Q: What does rev-vdW-DF2 give for substitutional Zr on the Ni site 4.4 Å below the Ni-terminated δ-Ni<sub>2</sub>Si(100) surface (axes b < a < c)?
A: The perpendicular height of zirconium measured from the outermost atoms of the clean surface is -4.13 angstrom, the off-center displacement of Zr is 0.27 angstrom, the shortest Zr–Ni distance is 2.59 angstrom, the shortest Zr–Si distance is 2.63 angstrom, the net charge on zirconium (Bader partitioning) is 1.39 e and the maximum host-atom displacement is 0.54 angstrom.

Q: What does rev-vdW-DF2 give for Rh(110) with one Rh atom 5.2 Å below the surface replaced by Zr?
A: The perpendicular height of zirconium measured from the outermost atoms of the clean surface is -5.24 angstrom, the off-center displacement of Zr is 0.01 angstrom, the shortest Zr–Rh distance is 2.68 angstrom, the net charge on zirconium (Bader partitioning) is 1.57 e and the maximum host-atom displacement is 0.11 angstrom.

Q: What does rev-vdW-DF2 give for Ru(10-11) with one Ru atom 0.3 Å below the surface replaced by Zr?
A: The perpendicular height of zirconium measured from the outermost atoms of the clean surface is 0.20 angstrom, the off-center displacement of Zr is 0.53 angstrom, the shortest Zr–Ru distance is 2.58 angstrom, the net charge on zirconium (Bader partitioning) is 1.36 e and the maximum host-atom displacement is 0.12 angstrom.

Q: What does rev-vdW-DF2 give for Pd(100) with one Pd atom 3.9 Å below the surface replaced by Zr?
A: The perpendicular height of zirconium measured from the outermost atoms of the clean surface is -3.84 angstrom, the off-center displacement of Zr is 0.04 angstrom, the shortest Zr–Pd distance is 2.75 angstrom, the net charge on zirconium (Bader partitioning) is 1.69 e and the maximum host-atom displacement is 0.10 angstrom.